First-principles data

Ru on the Co site at the Σ11 (113)[1-10] symmetric tilt grain boundary in fluorite CoSi2, substituting on the most open Co site, one solute atom per 0.94 nm² by r2SCAN meta-GGA (remark: not checked against measurements) → solute binding energy relative to a substitutional site in bulk CoSi2, negative if bound -1.47 eV